Simulation summary

With PBEsol, we obtain for ordered Mg0.5Zn0.375Cd0.125Te (space group C2) a computed E_gap of 1.68 eV.
With HSE06, we obtain for IrAu5 (space group C2/m) a computed E_gap of 0.00 eV.
With PBEsol, we obtain for Hf2ZrN2 (space group R3m) (at 2.5 GPa) a computed E_gap of 0.00 eV.
Calculations on LuAP (LuAlO3) (space group R3m) (on the lattice of BiAlO3) with Hartree-Fock yield a computed E_gap of 13.43 eV.
With HSE06, we obtain for Mo4Cu3 (space group Fmmm) (+3.6% uniaxial strain along [001]) a computed E_gap of 0.00 eV.
With r2SCAN, we obtain for Zr4AuIn3 (space group P4/mmm) a computed E_gap of 0.00 eV.
Calculations on CH3N3O2Se (space group P-1) with DSH yield a computed E_gap of 7.15 eV.
Calculations on Zr2NiS4 (space group Cm) (-1.5% uniaxial strain along [010]) with PBEsol+DMFT yield a computed E_gap of 0.00 eV.